Compound & Symmetry & Method & Result \\
\hline
NbRuRhGa & I-4m2 & r2SCAN meta-GGA & modulus of rigidity 92.7 GPa; Young's modulus E 246 GPa; transverse contraction ratio 0.33; mass density 10.3 g/cm³; bulk modulus (K) 238 GPa; A^U 0.58 \\
Cl7 Cs4 U1 & C2/m, no. 12 & r2SCAN+U & effective mass of electrons 2.10 m_e \\
LaNb2Ir2 & I4/mmm & r2SCAN meta-GGA & imaginary dielectric function ε$_{2}$ (interband only) at 0.5 eV 18; imaginary dielectric function ε$_{2}$ (interband only) at 0.75 eV 26; imaginary dielectric function ε$_{2}$ (interband only) at 1 eV 21; imaginary dielectric function ε$_{2}$ (interband only) at 1.25 eV 21; imaginary dielectric function ε$_{2}$ (interband only) at 1.5 eV 20; imaginary dielectric function ε$_{2}$ (interband only) at 2 eV 25 \\
K$_{3}$P (potassium phosphide) & #194 & r2SCAN+rVV10 & electron effective mass in the ab plane 0.23 m_e; electron mass parallel to the c-axis 0.17 m_e \\